First-principles data

At the PBEsol on HSE06 geometries level, the silicon–zirconium complex (Si(Al)–Zr(Al)) in AlN (aluminum nitride) (charge +1, spin 1/2, about C1 symmetry, nucleus: Zr with 5 N at 2.03 to 2.73 Å, part of the defect and with the most spin) (remark: not checked against measurements) shows a quadrupole coupling eQVzz/h of ⁹¹Zr of -20.9 MHz.

According to r2SCAN on HSE06 geometries, the strontium–tantalum complex (Sr(Hf)–Ta(Hf)) in HfZrO4 (HZO) (Pc) (polar orthorhombic phase, Hf and Zr in alternate (001) planes, charge 0, spin 1/2, about C1 symmetry, nucleus: Zr with 7 O at 2.01 to 2.33 Å, 2.1 Å from the atom with the most spin) (remark: this charge is never the stable one) has a quadrupole coupling eQVzz/h of ⁹¹Zr of -16.2 MHz and a net spin on the atom (in its Voronoi cell) of -0.012 electrons.

According to HSE06, the lanthanum–zirconium complex (La(Hf)–Zr(Hf)) in monoclinic hafnium oxide (P21/c) (charge +2, spin 3/2, about C1 symmetry, nucleus: Zr with 7 O at 2.05 to 2.19 Å, part of the defect, 7.86 Å from the atom with the most spin) has a quadrupole coupling eQVzz/h of ⁹¹Zr of 11.2 MHz, a field-gradient asymmetry η of 0.88, a net spin on the atom (in its Voronoi cell) of -0.027 electrons, a net s spin on the atom (in its PAW sphere) of -0.004 electrons, a net p spin on the atom (in its PAW sphere) of -0.001 electrons and a net d spin on the atom (in its PAW sphere) of -0.021 electrons.

At the DD-PBE0 on HSE06 geometries level, C on O's site next to Cl on O's site in monoclinic ZrO2 (P21/c) (charge -2, spin 1/2, on the O site with 4 Zr at a mean 2.21 Å and the O site with 3 Zr at a mean 2.09 Å, about C1 symmetry, nucleus: Zr with 6 O at 2.11 to 2.28 Å and 1 Cl at 2.41 Å, with the most spin) (remark: not checked against measurements) shows a quadrupole coupling eQVzz/h of ⁹¹Zr of -23.9 MHz.

According to PBEsol on HSE06 geometries, the zirconium–copper complex (Zr(Si)–Cu(i)) in α-quartz silica (charge 0, spin 1/2, about C1 symmetry, nucleus: Zr with 4 O at 1.93 to 2.00 Å and 1 Cu at 2.61 Å, part of the defect, 2.61 Å from the atom with the most spin) (remark: not checked against measurements; this charge is never the stable one) has a quadrupole coupling eQVzz/h of ⁹¹Zr of 29.1 MHz.

According to HSE06, an aluminum-on-silicon substitution in ZrSiO4 (zirconium silicate) (I41/amd) (charge 0, spin 1/2, about Cs symmetry, nucleus: Zr with 8 O at 2.07 to 2.30 Å, 2.22 Å from the atom with the most spin) (remark: a lower, rearranged state exists; the sign means little, as η is near 1) has a quadrupole coupling eQVzz/h of ⁹¹Zr of -14.7 MHz and a field-gradient asymmetry η of 1.